## a free-standing (100) film of 4 cation layers cut from polar orthorhombic (Pca21) Hf0.5Zr0.5O2, polar axis c, Hf and Zr in alternate planes, with 2 H2O taken up on each face per 26 Å² cell
r²SCAN+rVV10 results
remark: this method missed its lab check
γ_surf (mean of both faces, relative to the crystal and free H2O at 0 K): -0.07 J m⁻²

## free-standing (100) slab of tetragonal (P42/nmc) ZrO2 with 8 cation layers, Miller indices refer to a 3.6 × 3.6 × 5.2 Å cell, 2 O per 37 Å² cell on each surface replaced by 2 F each
r²SCAN on r²SCAN+rVV10 geometries results
remark: not checked against measurements; it may have no barrier to the lower form; only metastable
γ_surf (mean of both faces, relative to the crystal and free HF and H2O at 0 K): -0.50 J m⁻²
relative energy (references: monoclinic P21/c bulk, free HF and free H2O, 0 K): -66.9 meV per cation
magnitude of the vacuum-level step across the film: 0.00 eV